Ca3YNi8 (space group R3m) was studied in r2SCAN, where its cell volume per atom equals 15.0 Å^3/atom.

TaCu₃ (space group Fm3̄m) was studied in r2SCAN, where its mass per unit volume equals 11.86 g/cm3, its formation energy ΔE_cp relative to the most competing phases equals 112 meV atom⁻¹, its cohesive energy per atom equals 4.80 eV atom⁻¹ and its density of states at the Fermi level equals 0.34 per eV per atom.

La₂Ni₄AlSi₃ (space group P4̄m2) was studied in r2SCAN, where its enthalpy of formation equals -0.74 eV atom⁻¹.

Within r2SCAN, the PdAu₃(111) surface (space group I4/mmm) is found to have an electron work function of 5.09 eV.

Within r2SCAN, a (0001) slab of Mg₂NCl (magnesium nitride chloride) (space group R3̄m) is found to have an ionization potential (IP) of 5.84 eV.

Within PBEsol, Y₂GaAs (space group Cmcm) is found to have a modulus of rigidity (G) of 44 GPa and a modulus of elasticity of 110 GPa.

Within derived from the RPA on formation and cohesion (on r²SCAN's orbitals), scheelite-type barium molybdate is found to have a ΔE_f per O atom (RPA) of -3.98 eV.

Nb5Se4 (space group I4/m) was studied in r2SCAN, where its modulus of rigidity (G) equals 55 GPa and its modulus of elasticity equals 143 GPa.

Within r2SCAN, the AgBi₅S₈(101̄) surface (space group C2/m) is found to have a surface energy γ of 0.33 J/m2.

ScSbTe₃ (space group R3m) was studied in r²SCAN+rVV10, where its K_0 equals 33 GPa.

BaHf(BO₃)₂ (space group R3̄c) was studied in HSE06, where its HSE06 bulk modulus equals 97 GPa, its elastic shear modulus μ at the HSE06 level equals 38 GPa and its HSE06 Young's modulus equals 101 GPa.

SrAg₂GeS₄ (space group Ama2) was studied in r2SCAN, where its K_0 equals 45 GPa.

Within DD-RSH-CAM with spin-orbit coupling, ZnSnSbP (space group Cc) is found to have a theoretical energy band gap of 0.87 eV.

Cs₂HfO₃ (space group Cmcm) was studied in HSE06, where its enthalpy of formation equals -2.50 eV atom⁻¹.

The (321) surface of La12Ni6Pb (space group Im-3) (no spin) was studied in r2SCAN, where its electron work function equals 2.83 eV.

Within r²SCAN+rVV10, TlCu(CO₃)(OH) (space group P6₃/m) is found to have a K_0 of 33 GPa.